| Formula | Case | Method | Remark | Wiberg bond order between the central Si and the leaving Sb | q_IAO(central Si) [e] | IAO partial charge of the leaving antimony atom [e] |
|---|---|---|---|---|---|---|
| third transition state in the aqueous cleavage of the Si-Sb bond of SiF3-SbH2 (a cluster model of antimony-doped silicon) by HF2⁻ | 3 further explicit waters, etchant at 1 mol/L, associative path; at this point: Si-Sb breaks | ωB97M-V/SMD//B3LYP-D4 | the vibrations don't confirm a saddle | 0.13 | 2.05 | -0.50 |